Simulation summary

r2SCAN run on RuNi2Cu2 (R-3m), (10-11) surface plane, film 6.6 angstroms in thickness finished: electron work function = 4.70 eV
HSE12s run on Nb7Ru (I4/mmm), (100) surface plane, film 6.9 angstroms in thickness finished: electron work function = 4.64 eV
HSE12s run on Zr6PdIn (I4/mmm), (100) surface plane, film 6.6 angstroms in thickness finished: electron work function = 3.81 eV
PBEsol run on Ca2ScO3, (001) film, about 10 Å thick ({110} on the underlying cubic axes), with Sr for the outermost Ca finished: electron work function = 3.13 eV
PBEsol run on Sr2CoReO6 (P21/c), (010) surface plane, film 5.5 angstroms in thickness (remark: not the ground state; doubtful) finished: electron work function = 3.95 eV
r2SCAN run on ScIn2GaN4 (Cm), (010) surface plane, film 8.0 angstroms in thickness finished: electron work function = 4.45 eV
PBEsol run on VPtGa (I4mm), (110) surface, 7.8 Å film finished: electron work function = 4.54 eV
TASK run on Au2Sn (I4/mmm), (101) surface plane, film 13.6 angstroms in thickness finished: electron work function = 4.12 eV
MGGAC run on Ag8In2Sn (C2/m), (110) surface plane, film 8.1 angstroms in thickness finished: electron work function = 4.20 eV
SG4 run on Zr2Si (I4/mmm), (100) surface, 5.8 Å film finished: electron work function = 3.44 eV
HSE12s run on ditantalum silicide (Pnma), (100) surface plane, film 13.4 angstroms in thickness finished: electron work function = 3.72 eV
r2SCAN+D3(BJ)-ATM run on Ti4Mo (I4/m), (101) surface plane, film 8.7 angstroms in thickness finished: electron work function = 3.66 eV
r2SCAN run on Ti2GaSi3 (Amm2), (010) surface, 5.3 Å film finished: electron work function = 4.43 eV
LDA run on YNi2Ga (P63/mmc), (10-10) surface plane, film 10.6 angstroms in thickness finished: electron work function = 3.68 eV
HSE06 run on MgTiZn2 (Fm-3m), (110) surface plane, film 8.9 angstroms in thickness finished: electron work function = 4.32 eV
PBEsol run on VTaC2 (C2/m), (100) surface, 12.9 Å film finished: electron work function = 3.98 eV
PBEsol run on Ti6GaN, (11-20) film, around 12 Å in thickness, indices relative to the ordered structure's axes, outermost Ti exchanged for Hf finished: electron work function = 3.62 eV
r2SCAN run on osmium ditelluride (Pnnm), (100) surface plane, film 15.8 angstroms in thickness finished: electron work function = 4.57 eV
HSE06 run on YbMn2Ge2 (I4/mmm), (100) surface plane, film 5.8 angstroms in thickness (remark: doubtful) finished: electron work function = 3.73 eV
LDA run on HfCoGe (Pnma), (001) surface plane, film 7.1 angstroms in thickness finished: electron work function = 4.06 eV
HSE06 run on BaRhCu2 (R3m), (11-20) surface, 6.4 Å film finished: electron work function = 2.94 eV
r2SCAN+rVV10 run on AlB2-type magnesium diboride, (10-11) surface plane, film 10.6 angstroms in thickness finished: electron work function = 3.57 eV
r2SCAN run on Fe2Co (Fmmm), (001) surface plane, film 17.8 angstroms in thickness finished: electron work function = 4.98 eV
r2SCAN run on MnCu2Zn6 (C2/m), (010) surface, 5.7 Å film (remark: not the ground state) finished: electron work function = 4.22 eV